Simulation summary

1. κ-Hf₉Mo₄Ni: DFT-r2SCAN magnetization M 0.00 μB/atom
2. CaCrF₅ (space group C2/c): r²SCAN+U+rVV10 magnetization M 0.00 μB/atom
3. BaSr₂Te₄ (space group Immm): r²SCAN+rVV10 magnetization M 0.00 μB/atom
4. LaNiO₃ (space group R3̄c): r²SCAN+U+rVV10 magnetization M 0.20 μB/atom